{"formula": "B3Be8Li3O16Zn2", "sg": "Pc", "xc": "r2SCAN", "smallest commensurate supercell area on Ge(001) with at most 2% strain [Å²]": 129, "epitaxial strain on Ge(001) (best simple match) [%]": 15.3}